Simulation summary

trigonal Pb2NaRbAs2 in P3m1, #156 by r2SCAN meta-GGA → average volume per atom 32 Å^3/atom
In6Al3GaP10 in C2 by GFN1-xTB (tight binding) → average volume per atom 24 Å^3/atom
orthorhombic CoFeCuSrF8 in Cmm2, #35 by PET-OMat-S (machine-learned potential) → average volume per atom 14 Å^3/atom
tetragonal AgPd2Ca3 in P4/mmm, #123 by PET-OMat-S (machine-learned potential) → average volume per atom 23 Å^3/atom